First-principles data

We ran r²SCAN on a silicon interstitial defect in C-type scandium(III) oxide (remark: the spin is unsure; a lower state may be missing) and found that its Si local moment for q = +1 (PAW sphere) is 0.00 μB.